Calculated properties

| Crystal | System | Theory | Remark | Enthalpy relative to the separated reactants at 298 K [kJ mol⁻¹] |
|---|---|---|---|---|
| post-reaction complex of the ligand exchange BBr3 + AlI3 → BBr2I + AlBrI2 in the gas phase | total electron spin 0 | PBE0-D3(BJ)//ωB97X-D3(BJ) | not checked against measurements | -32.4 |
| reactant complex (RC) of the protolysis WBr5(g) + CH3OH(g) → W(CH3O)Br4(g) + HBr(g) | doublet state | ωB97M-V//ωB97X-D3(BJ) | not checked against measurements; strong spin-orbit coupling is left out | -76.7 |
| an intermediate of the gas-phase ligand exchange WBr5 + BCl3 → WBr4Cl + BBrCl2 | doublet, with both the old and the new bonds | r²SCAN-D4//ωB97X-D3(BJ) | not checked against measurements; strong spin-orbit coupling is left out | 3.8 |
| gas-phase adduct of CoCl2 with SiHCl3 preceding the silylation step that forms Co(SiCl3)Cl and HCl | multiplicity = 4 | PW6B95-D3(BJ)//ωB97X-D3(BJ) | not checked against measurements | -33.1 |
| reactant complex (RC) for the ligand-exchange reaction RhH2Cl + SiH4 → RhH3 + SiH3Cl in the gas phase | total electron spin 0 | ωB97M-V//ωB97X-D3(BJ) | not checked against measurements | -126.8 |
| reactant complex (RC) of the protolysis PtF6(g) + N2H4(g) → Pt(NH2NH)F5(g) + HF(g) | spin multiplicity 3 | r²SCAN-D4//ωB97X-D3(BJ) | not checked against measurements; strong spin-orbit coupling is left out | -280.5 |
| reactant-side complex on the gas-phase abstraction pathway from Ta(CH3)3Cl2 + Cl to Ta(CH2)(CH3)2Cl2 + HCl | doublet state | r²SCAN-D4//ωB97X-D3(BJ) | not checked against measurements | -47.0 |
| the product complex of the gas-phase silylation In(CH3)3 + Si2Cl6 → In(SiCl3)(CH3)2 + SiCl3CH3 | singlet | PBE0-D3(BJ)//ωB97X-D3(BJ) | not checked against measurements | -110.1 |
| post-reactive complex in the gas-phase reaction of TaH3Br2 with H2 to give TaH4Br and HBr | total electron spin 0 | ωB97M-V//ωB97X-D3(BJ) | not checked against measurements | 151.9 |
| reactant complex of the gas-phase silylation Ni(tmeda)Cl2 + SiH2Cl2 → Ni(SiHCl2)(tmeda)Cl + HCl | triplet; tmeda: tetramethylethylenediamine | r²SCAN-D4//ωB97X-D3(BJ) | not checked against measurements | -19.8 |
| post-reaction complex of the ligand exchange NbCl5 + In(CH3)3 → Nb(CH3)Cl4 + In(CH3)2Cl in the gas phase | total electron spin 0 | r²SCAN-D4//ωB97X-D3(BJ) | not checked against measurements | -106.2 |
| reactant complex (RC) of the protolysis Sn(NH2)3Cl(g) + NH3(g) → Sn(NH2)4(g) + HCl(g) | total electron spin 0 | ωB97M-V//ωB97X-D3(BJ) | not checked against measurements | -29.0 |
| the product complex of the gas-phase ligand exchange InCl3 + Ga(CH3)3 → In(CH3)Cl2 + Ga(CH3)2Cl | singlet | ωB97M-V//ωB97X-D3(BJ) | not checked against measurements | -166.9 |
| pre-reaction adduct in the vapor-phase ligand substitution IrCl3 + SiH3N(CH3)2 → Ir(N(CH3)2)Cl2 + SiH3Cl | spin multiplicity 3 | r²SCAN-D4//ωB97X-D3(BJ) | not checked against measurements; strong spin-orbit coupling is left out | -177.5 |
| product complex of the gas-phase abstraction Si(CH3)3(N(CH3)2) + O → Si(CH3)3(N(CH2)(CH3)) + OH | spin multiplicity 3 | ωB97M-V//ωB97X-D3(BJ) | not checked against measurements | -77.6 |
| entrance-channel complex of the gas-phase GeCl2 + SiCl3 → GeCl + SiCl4 abstraction | doublet state | r²SCAN-D4//ωB97X-D3(BJ) | not checked against measurements | -110.3 |